First-principles data

* vanadium monoantimonide (VSb) (Cmcm, no. 63): PBEsol total magnetic moment per atom 0.0 Bohr magnetons per atom